{"formula": "Mg3SbBr3", "sg": "Pm-3m", "xc": "r2SCAN+rVV10, with polar phonons by Feynman's polaron", "electron large-polaron effective mass [m_e]": 0.409, "hole large-polaron effective mass [m_e]": 1.245}